r2SCAN+rVV10 predicts that initially bare β-Si3N4(10-10) after 1.5 substitutions per nm², each of 3 O for 2 N (simulation cell with a 1.32 nm² cross-section parallel to the surface) (remark: a rebuilt layer, which a real surface needn't reach) has a back bonds broken per computational cell of 3.
r2SCAN+rVV10 predicts that Ir cluster with 5 atoms on a free-standing MoS2 single layer containing V_S at one in 16 top S sites (lowest-energy isomer identified, without surface reaction) (remark: this method missed its lab check; rests on an intact structure that is metastable against reacting with the surface) has a formation energy per atom with respect to bulk metal of 2.28 eV and an E_b = (E_slab + n E_atom − E_cluster/slab)/n of 5.30 eV.
optB88-vdW//r2SCAN+rVV10 predicts that the reaction [C2H5O]* + Hf(NEtMe)4 → NEtMe* + [C2H5O]Hf(NEtMe)3 (Hf(NEtMe)4 = tetrakis(ethylmethylamido)hafnium) at a full inhibitor layer of ethanol (bound by EtOH → C2H5O* + ½ H2; 5.7 per nm²), less one molecule per cell, on bare (0001) face of ruthenium (cell footprint 1.57 nm²) (remark: not checked against measurements) has an E(adsorbed products) − E(separated reactants) of -0.57 eV.
r2SCAN meta-GGA predicts that O on Se's site next to P on Se's site in 2H-WSe2 in P63/mmc (2H polytype, at the measured lattice, charge -1) (remark: such values missed their lab check, which had only other elements) has an initial-state W 4f core-level binding-energy shift relative to the perfect crystal, averaged over 3 atoms 1.8 Å from the defect center of -0.35 eV, an initial-state Se 3d core-level binding-energy shift relative to the perfect crystal, averaged over 6 atoms 3.5 Å from the defect center of -0.34 eV and an initial-state Se 3d core-level binding-energy shift relative to the perfect crystal, averaged over 6 atoms 3.8 Å from the defect center of -0.44 eV.
ωB97M(2)//PBE0-D3(BJ) predicts that the gas-phase reaction Ca(iPr-fmd)2 → Ca(iPr-fmd) + iPr-fmd (iPr-fmd: N,N'-diisopropylformamidinato) (remark: not checked against measurements) has an enthalpy of bond dissociation at 298 K of 438.3 kJ mol⁻¹.
RPBE on r2SCAN geometries predicts that Na migration by the vacancy mechanism in NiAl in Pm-3m (on Al's site, paired with a vacancy of Al) (remark: not checked against measurements; an upper bound; activation energies built on it missed their lab check) has a migration barrier in all three dimensions of 1.87 eV and an E_saddle,max (solute hops) − E_min (solute–vacancy pair) of 0.92 eV.
r2SCAN meta-GGA gives GaN:S (P63mc, [S] = 2.7×10²¹ cm⁻³, 6.25% of N sites) (regular array of uncharged dopant atoms, r2SCAN-optimized cell of the undoped host, site point group 3m) (remark: not checked against measurements) an average distance from S to its nearest neighbors of 2.248 Å, a shortest bond length around S of 2.245 Å, a longest S nearest-neighbor bond length of 2.257 Å, a displacement of the S atom from its ideal lattice site of 0.01 Å and a mean bond distance between the atom to be replaced and its first neighbours in the perfect host crystal of 1.948 Å.
HSE06 on r2SCAN geometries predicts that an O atom (bonded to 1 In and 2 Ga; 2.85 Å from the defect) at an O vacancy (charge 0; the missing O was bonded to 1 In, 2 Ga and 1 Zn; nearest metals In at 1.6 Å, Zn at 2.0 Å, Ga at 2.3 Å, Ga at 2.5 Å and Ga at 2.8 Å) in amorphous InGaZnO4 (remark: such values missed their lab check; a learned potential made the glass) has a ¹⁷O C_Q of 5.88 MHz.
r2SCAN + spin-orbit coupling + Boltzmann transport with a constant mean free path predicts that hexagonal PbS2Ta in P6_3/mmc (r2SCAN-optimized geometry) (remark: the same calculation in r2SCAN missed its lab check; may not be converged; so anisotropic that a polycrystal's value can lie far from the mean) has an initial slope dρ_H/dB of the ordinary Hall resistivity for B ∥ a at 295 K (negative if electron-like) of 6.68 ×10⁻¹⁰ m³/C, an initial slope dρ_H/dB of the ordinary Hall resistivity at 295 K for B ∥ c (negative if electron-like) of 3.46 ×10⁻¹⁰ m³/C and a direction-averaged initial slope dρ_H/dB of the ordinary Hall resistivity at 295 K (negative if electron-like) of 5.61 ×10⁻¹⁰ m³/C.
transition-state theory on PBE0-D3(BJ)//ωB97M-V predicts that the gas-phase reaction Si2H6 → SiH2 + SiH4 (remark: not checked against measurements; the saddle lies below the separated products) has a log10 of the high-pressure-limit rate constant in s⁻¹ at 200 °C of -10.0, a log10 of the high-pressure-limit rate constant in s⁻¹ at 300 °C of -5.3 and a log10 of the high-pressure-limit rate constant in s⁻¹ at 400 °C of -2.0.
transition-state theory on r2SCAN+rVV10 predicts that the reaction O-[C4H12NSi]* + MoOF4 → O-MoOF3* + [C4H12NSi]F at a full inhibitor layer of bis(dimethylamino)dimethylsilane (bound by SiMe2(NMe2)2 + H* → SiC4H12N* + C2H7N; 1.8 per nm²), less one molecule per cell, on amorphous Al2O3 with 7.2 OH per nm² (1.11 nm² cell, gas at 10 Pa) (remark: not checked against measurements; from a constrained structure, not a true saddle; one patch of a glass that a learned potential made; other bonds change too; the slab has a lower form; with estimated vibrations) has a lg(A/s⁻¹) for the forward reaction of the adsorbed reactant, T = 400 °C of 13.2.
HSE06 on r2SCAN+rVV10 geometries predicts that the P21/c monoclinic phase of ZrO2 with Ti dopants occupying 6.25% of cation sites (epitaxially strained to the (111) plane of the polar phase at -1% biaxial strain, in its own lowest-energy orientation, single Zr30Ti2O64 SQS) (remark: not checked against measurements; the monoclinic phase is strongly distorted) has an energy difference from the polar Pca2_1 film, E − E_film(Pca2_1) of -18.0 meV per formula unit.
DD-RSH-CAM gives Si_i in cubic O3SrTi (remark: a further charge may be stable; a lower state may be missing; this method missed its lab check) a most positive stable charge of 4 e and a lower end of the stable charge-state range of 0.00 e.
r2SCAN meta-GGA gives the Si_Ge-F_i complex in diamond-cubic Ge (at the measured lattice, charge +1, atom: Si with 1 F at 1.69 Å and 3 Ge at 2.38 Å, part of the defect) a ground-state partial charge on silicon from Bader analysis of 0.87 e.
DFT (PBEsol) gives Al_Hf in the Ru(0001)/a-HfO2/Ru(0001) stack (interface #1, 2.6 Å from the electrode's outermost atomic layer, first shell of 5 O and 3 Ru, 10.5×10¹³/cm²) (remark: one site in one model; includes another atom's leaving its site; includes a wider rearrangement of the stack; not checked against measurements) a formation energy at the electrode's Fermi level, against fcc Al and hcp Hf of 1.45 eV.
r2SCAN meta-GGA predicts that S_Si in diamond cubic Si in Fd-3m (most stable configuration of each charge state) has a charge-state transition level (+2/+1) referenced to the VBM of 0.20 eV, a pressure coefficient of the (+2/+1) transition level relative to the valence band maximum of -2 meV/GPa and a linear pressure coefficient of E_CBM − ε(+2/+1) of -16 meV/GPa. Measurements on Si (Fd-3m) find a defect level below the conduction band of 0.3 eV (for S, double donor, first donor level, substitutional site).
rev-vdW-DF2 gives an adlayer of atomic C on Co(0001) (0.85 nm² cell) (remark: the surface itself rearranges; may be far too high, as forms that rebuild the surface were set aside) a φ (coverage 11.8 nm⁻²) of 5.45 eV, an average QTAIM (Bader) charge per adsorbate at 11.8 nm⁻² of -0.80 e, a φ (coverage 14.1 nm⁻²) of 5.71 eV and an average QTAIM (Bader) charge per adsorbate at 14.1 nm⁻² of -0.78 e.
r2SCAN meta-GGA predicts that cubic CaF2 in Fm-3m (CaF2 prototype, tensile axis ∥ [110], all other σ_ij = 0) (remark: past the first instability in r2SCAN) has a shortest interatomic distance d(Ca–F) at the highest stress for pairs that were neighbours before straining of 2.25 Å, a longest Ca-F distance at maximum stress among pairs that are neighbours in the undeformed lattice of 2.74 Å, a minimum F–F distance at maximum stress among atoms that are neighbors in the unstrained crystal of 2.64 Å and a max. F-F interatomic distance at max. stress (zero-strain neighbor list) of 2.99 Å.
r2SCAN meta-GGA gives Ti interstitial in a-Ta4N (geometry-optimized from the largest cavities, site average) (remark: this method missed its lab check; a learned potential made the glass; single hops understate the barrier to diffusion) a lowest single-hop migration barrier of 2.24 eV and an insertion energy at the transition state of the easiest hop, with respect to bulk Ti of 1.97 eV.
ωB97M-V//ωB97X-D3(BJ) gives the formation of SiHCl2 and NH3 from SiH2Cl2 and NH2 via gas-phase abstraction an Eckart κ(T) for the highest transition state at T = 100 °C of 1.9, an Eckart κ(T) for the highest transition state at T = 200 °C of 1.5, an Eckart κ(T) for the highest transition state at T = 300 °C of 1.3 and an Eckart κ(T) for the highest transition state at T = 400 °C of 1.2.
rev-vdW-DF2 predicts that the band of the bend of CH bonded to two C and Hf (mixed with the C-C stretch of CH bonded to two C and Hf; the 3rd highest in wavenumber of 5 such; 2 modes per cell) at the reacting site after the step O-H* + Hf(MeCp)2Me(OMe) → O-Hf(MeCp)2(OMe)* + CH4 on α-cristobalite SiO2(101) slab bearing 4.9 single silanols (≡Si-OH) per square nanometer of surface (cell covering 1.6 square nanometres) (remark: not checked against measurements; the product may have lower forms) has an IR intensity per cell with the field normal to the surface of 2.0 km/mol.
HSE06 hybrid DFT predicts that C on O's site in HfZrO4 in Pc (polar orthorhombic phase, Hf and Zr in alternate (001) planes, charge +3, spin 1/2, on the O site with 2 Hf and 2 Zr at a mean 2.19 Å, about C1 symmetry, nucleus: O with 2 Zr at 2.12 to 2.30 Å and 2 Hf at 2.12 to 2.33 Å, 2.76 Å from the atom with the most spin) (remark: the sign means little, as η is near 1) has an oxygen-17 quadrupole coupling constant (QCC) of 0.75 MHz and an EFG asymmetry (V_xx − V_yy)/V_zz of 0.96.
r2SCAN meta-GGA predicts that the polar Pca2₁ phase of Hf0.5Zr0.5O2 with 12.5 cat.% Al and 12.5 cat.% Ta (zero stress, one Hf12Zr12Al4Ta4O64 special quasirandom structure (SQS)) (remark: not checked against measurements) has an a-axis lattice parameter of 5.374 Å, a unit-cell edge b of 4.960 Å and a lattice parameter c of 5.056 Å.
scalar-relativistic r2SCAN predicts that an isolated pair of neutral Sr and W atoms (lowest electronic state found, the interaction energy over the bare nuclei's repulsion) (remark: not checked against measurements) has a screening function at r = 0.8 Å of 0.0116, a screening function at r = 0.9 Å of 0.00805 and a screening function at r = 1 Å of 0.00561.